AlGaInScSe6 in R3 was studied in PBEsol, where its elastic constant C13 equals 19.97 GPa, its elastic constant C33 equals 65.05 GPa, its elastic constant C44 equals 8.42 GPa, its Poisson's ratio (Hill average) equals 0.337, its longitudinal speed of sound in a polycrystal equals 3.397 km/s and its transverse speed of sound in a polycrystal equals 1.685 km/s. Within r2SCAN, NaLiV2S4 in P-3m1 is found to have an elastic constant C13 of 33.37 GPa, an elastic constant C33 of 154.5 GPa, an elastic constant C44 of 50.19 GPa, a Poisson's ratio (Hill average) of 0.211, a longitudinal speed of sound in a polycrystal of 6.801 km/s and a transverse speed of sound in a polycrystal of 4.116 km/s.